First-principles data

formula	system	method	remark	O K-edge onset energy (σ = 0.25 Mb) [eV]	center of gravity of the O K-edge absorption from 528 to 548 eV [eV]	oxygen K-edge absorption peak energy (1st of 2 peaks) [eV]	O K-edge absorption peak energy (2nd of 2 peaks) [eV]
amorphous InGaZnO4 of low density (5.24 g/cm³)	O atom (neighbours Ga at 1.83 Å (which has 4 O), Ga at 1.86 Å (5 O), Zn at 1.95 Å (3 O)), defect-free, quenched sample 3, 1 eV broadening, energy scale calibrated to ZnO's measured peak	r2SCAN with half a core hole	such values missed their lab check; a learned potential made the glass	532.55	539.37	536.8	539.4